Computed values

formula & space group & case & functional & lattice parameter a [Å] & b [Å] & lattice parameter c [Å] & density ρ [g/cm³] & average nearest-neighbor distance [Å] & distance from oxygen to the closest atom in its first coordination shell [Å] \\
\hline
PbPdCo2O4 & P2/m & -0.75% uniaxial strain along [010] & PBEsol & 4.886 & 2.893 & 6.560 & 9.149 & 1.971 & 1.850 \\